Computed values

[PBE] TiNbSi2 (space group Immm): density of states within about 0.2 eV of the Fermi energy = 0.479 states/eV per atom, average v_F = 5.428 10⁵ m/s
[PBE] La2FeAlO6 (space group P4/mmm, tetragonal), under 3 GPa pressure: density of states within about 0.2 eV of the Fermi energy = 0.269 states/eV per atom, degree of spin polarisation around E_F = -57.62 %
[PBE] AuCuSn2 (space group Pnnm, orthorhombic): density of states within about 0.2 eV of the Fermi energy = 0.337 states/eV per atom
[optB88-vdW] Cu4PtNi2Al (space group R-3m): density of states within about 0.2 eV of the Fermi energy = 0.494 states/eV per atom
[RPBE] Ag2CuSn (space group Pmm2, orthorhombic): density of states within about 0.2 eV of the Fermi energy = 0.282 states/eV per atom
[r2SCAN] IrCu6Al (space group R-3m, rhombohedral), -1% isotropic strain within the (0001) plane: density of states within about 0.2 eV of the Fermi energy = 0.486 states/eV per atom, strain energy = 2.992 meV/atom, average in-plane stress (σ_xx + σ_yy)/2 (tensile > 0) = -3.526 GPa
[WC] MgIr2Si (space group Fm-3m, cubic) (remark: doubtful: the average over energy may be far from the value at the Fermi level itself, and can even change the other way): density of states within about 0.2 eV of the Fermi energy = 0.412 states/eV per atom, average v_F = 3.126 10⁵ m/s
[PBE+D3(BJ)] IrPtO4 (space group P-3m1, trigonal), +0.8% isotropic strain within the (0001) plane: density of states within about 0.2 eV of the Fermi energy = 0.454 states/eV per atom, strain energy = 2.096 meV/atom, average in-plane stress (σ_xx + σ_yy)/2 (tensile > 0) = 3.436 GPa
[WC] NdPd2Si2 (space group I4/mmm, tetragonal), +1.6% isotropic strain within the (001) plane: density of states within about 0.2 eV of the Fermi energy = 3.369 states/eV per atom, degree of spin polarisation around E_F = 82.27 %, max. atomic spin moment m_s = 3.197 Bohr magnetons
[PBEsol] BaCaSb4 (space group Pm, monoclinic) (remark: doubtful): density of states within about 0.2 eV of the Fermi energy = 0.261 states/eV per atom
[revPBE] Pt6GeSi2 (space group P-6, hexagonal), under 9 GPa pressure: density of states within about 0.2 eV of the Fermi energy = 0.214 states/eV per atom
[PBEsol] Pb2FeBiO6 (space group P4/mmm, tetragonal) (remark: doubtful): density of states within about 0.2 eV of the Fermi energy = 0.207 states/eV per atom, degree of spin polarisation around E_F = -21.71 %
[PBEsol] Zr3TiN4 (space group R-3m), -3% biaxial strain in the (0001) plane: density of states within about 0.2 eV of the Fermi energy = 0.318 states/eV per atom, strain energy = 31.21 meV/atom, average in-plane stress (σ_xx + σ_yy)/2 (tensile > 0) = -15.53 GPa
[vdW-DF-cx] BiSbSe3 (space group R3m), at 8 GPa: density of states within about 0.2 eV of the Fermi energy = 0.235 states/eV per atom
[r2SCAN+rVV10] TaMoTe4 (space group P-6m2, hexagonal): density of states within about 0.2 eV of the Fermi energy = 0.499 states/eV per atom
[PBEsol] ZrMoCSi (space group R3m, rhombohedral): density of states within about 0.2 eV of the Fermi energy = 0.435 states/eV per atom, average v_F = 3.257 10⁵ m/s